Within DFT (r2SCAN), the point defect V_N[0] in cubic Ga4As3N (#215) is found to have a change in net spin moment caused by a single vacancy of 0.00 μB.

The point defect V_O[0] in cubic SrLa3Al4O12 (#229) was studied in DFT (r2SCAN), where its change in net spin moment caused by a single vacancy equals 0.00 μB.

Within r2SCAN+rVV10, the point defect V_Ag[0] in cubic ScAgSi (#216) is found to have a change in net spin moment caused by a single vacancy of 0.00 μB.

The point defect V_S[0] in monoclinic Ba2FeS4 (#11) was studied in r2SCAN+rVV10, where its change in net spin moment caused by a single vacancy equals 0.41 μB.

The point defect V_O[0] in hexagonal BaPbSi3O9 (#188) was studied in DFT (r2SCAN), where its change in net spin moment caused by a single vacancy equals 0.00 μB.

Within DFT (r2SCAN), the point defect V_Se[0] in cubic CaPd3Se4 (#223) is found to have a change in net spin moment caused by a single vacancy of 0.00 μB.

Within DFT (r2SCAN), the point defect V_Te[0] in trigonal Li2Sr2Mg2SiTe3 (#164) is found to have a change in net spin moment caused by a single vacancy of 0.00 μB.

Within r2SCAN+rVV10, the point defect V_Cu[0] in orthorhombic PdCu2Be6 (#74) is found to have a change in net spin moment caused by a single vacancy of 0.00 μB.